Computed values

formula	space group	functional	result
BePbSb2	I-42d	PBEsol	DOS near EF (about ±0.4 eV) 0.189 states/eV per atom; Hill-averaged shear modulus GH 23.66 GPa; modulus of elasticity (Hill average) 60.77 GPa; c11 69.79 GPa; c12 36.89 GPa; c13 35.33 GPa
cesium sodium zinc antimonide CsNaZn2Sb2	P-3m1, trigonal	SevenNet-l3i5 (machine-learned potential)	min. optical phonon freq. at Γ (imag. as negative) 33.63 cm⁻¹